{"compound": "HfPdPt", "space_group": "P-3m1", "method": "r2SCAN", "minimum hafnium–platinum bond distance d_min [Å]": 2.67, "dNN(Pd–Pd) [Å]": 2.75}
{"compound": "Mn5Pt6Al", "space_group": "Cmmm", "method": "r2SCAN", "minimum platinum–aluminum bond distance d_min [Å]": 2.66, "minimum manganese–platinum bond distance d_min [Å]": 2.68}
{"compound": "Cs3Pr2SmTe6", "space_group": "C2/m", "method": "r²SCAN+rVV10", "minimum samarium–tellurium bond distance d_min [Å]": 3.16, "minimum praseodymium–tellurium bond distance d_min [Å]": 3.21, "minimum cesium–tellurium bond distance d_min [Å]": 3.78}
{"compound": "monoclinic Bi6VO8(PO4)2", "space_group": "C2", "method": "r²SCAN+U", "minimum phosphorus–oxygen bond distance d_min [Å]": 1.52, "minimum vanadium–oxygen bond distance d_min [Å]": 1.78, "minimum bismuth–oxygen bond distance d_min [Å]": 2.20}